DFT results

compound & symmetry & method & remark & magnetic moment [μB/atom] \\
\hline
NbPt3 & P21/m & r2SCAN meta-GGA & - & 0.00 \\
Li$_2$PdSn & Fm$\bar{3}$m, No. 225 & r²SCAN+rVV10 & - & 0.00 \\
ordered CdSnAs$_{1.5}$P$_{0.5}$ & C2, No. 5 & r²SCAN+rVV10 & - & 0.00 \\
Sc$_2$NH & P3m1, No. 156 & r2SCAN meta-GGA & the magnetic order is undecided & 0.17 \\